Formula, Symmetry, Theory, Result
RbBiMnCl6, P-31c, r2SCAN+U+rVV10, saturation magnetisation μ_0M_s 0.21 T
Eu2RhIrSn4, Amm2, r2SCAN, saturation magnetisation μ_0M_s 0.87 T; spin polarisation at the Fermi level 33 %